Computed values

Crystal  Space group  Theory  Result
Pt2Rh3Fe3  Pmmm, no. 47  r2SCAN  Fe 3d orbital occupancy per atom 6.4; band center ε_3d − EF of occupied Fe states -3.72 eV; Rh 4d orbital occupancy per atom 8.3; band center ε_4d − EF of occupied Rh states -2.74 eV; Pt 5d orbital occupancy per atom 8.9; band center ε_5d − EF of occupied Pt states -3.97 eV
CrCo5P  P4/mmm  r2SCAN  PDOS(EF) of chromium 3d orbitals per eV per atom of Cr 0.54; PDOS(EF) of cobalt 3d orbitals per eV per atom of Co 0.84; PDOS(EF) of phosphorus 3p orbitals per eV per atom of P 0.093
AgSrGe2O6  C2/c, no. 15  r2SCAN  Ag 4d orbital occupancy per atom 9.4; band center ε_4d − E_VBM of occupied Ag states -2.79 eV; Ge 4s orbital occupancy per atom 0.5; band center ε_4s − E_VBM of occupied Ge states -7.54 eV; Ge 4p orbital occupancy per atom 1.0; band center ε_4p − E_VBM of occupied Ge states -4.29 eV
TiInSe2  R-3m, no. 166  r2SCAN  absolute value of eQV_zz/h at the titanium nucleus 14.2 MHz; highest-frequency Ti NQR line 3.05 MHz; principal EFG component Vzz at the Se site 3.68 ×10²¹ V/m²; η of the EFG at Se 0.00
SnNi2La5  I4/mcm, no. 140  r2SCAN  cell volume per atom 28 Å³ per atom
CrLiKO4  Pna2_1, no. 33  r2SCAN  average K Bader charge 0.89 e; average Li Bader charge 0.90 e; average Cr Bader charge 2.18 e; average O Bader charge -0.99 e
Sc3Y2Si4  Pnma, no. 62  r2SCAN  Y 4d orbital occupancy per atom 2.2; band center ε_4d − EF of occupied Y states -2.31 eV; Sc 3d orbital occupancy per atom 1.9; band center ε_3d − EF of occupied Sc states -1.85 eV; Si 3p orbital occupancy per atom 3.2; band center ε_3p − EF of occupied Si states -2.61 eV
C7H3NO4Zn  Pna2_1, no. 33  r2SCAN+rVV10  hole effective mass along a 1.6 m_e; hole effective mass along the b axis 41 m_e
PaRaO2N  P4/mmm, no. 123  r2SCAN  mean atoms-in-molecules (AIM) basin volume for Ra 27.2 Å^3; mean atoms-in-molecules (AIM) basin volume for Pa 15.8 Å^3; mean atoms-in-molecules (AIM) basin volume for O 14.6 Å^3; mean atoms-in-molecules (AIM) basin volume for N 16.3 Å^3
WScC2  R-3m, no. 166  r2SCAN  minimum W–C interatomic distance 2.17 Å; minimum Sc–C interatomic distance 2.29 Å
Sn2Sr6NSe  Fm-3m, no. 225  r2SCAN+rVV10  mean atoms-in-molecules (AIM) basin volume for Sr 22.1 Å^3; mean atoms-in-molecules (AIM) basin volume for Sn 69.3 Å^3; mean atoms-in-molecules (AIM) basin volume for N 20.3 Å^3; mean atoms-in-molecules (AIM) basin volume for Se 36.1 Å^3
PdRbTeO6  P312, no. 149  r2SCAN  magnetic moment per atom 0.1 Bohr magnetons per atom
MnAgLi2Cl6  P1, no. 1  r2SCAN+U  Ag 4d orbital occupancy per atom 9.6; band center ε_4d − EF of occupied Ag states -2.99 eV; Mn 3d orbital occupancy per atom 5.1; band center ε_3d − EF of occupied Mn states -3.52 eV; Cl 3p orbital occupancy per atom 5.6; band center ε_3p − EF of occupied Cl states -2.62 eV
Ba4FeRh2O9  P321  r2SCAN+U  electron density-of-states effective mass 6.2 m_e; Nc at 300 K 3.8e+20 cm⁻³; E(next same-spin CB) − E(lowest CB) 0.01 eV; separation between the spin-up and spin-down conduction band minima 0.01 eV; mh* 8.2 m_e; density-of-states mass md* for holes 8.8 m_e
SnCd2SiAs4  I-4, no. 82  r2SCAN+rVV10  mean atoms-in-molecules (AIM) basin volume for Cd 23.0 Å^3; mean atoms-in-molecules (AIM) basin volume for Sn 24.7 Å^3; mean atoms-in-molecules (AIM) basin volume for Si 13.5 Å^3; mean atoms-in-molecules (AIM) basin volume for As 30.5 Å^3
Mn24Ti5  I-43m, no. 217  r2SCAN  electronic DOS at the Fermi energy 0.68 per eV per atom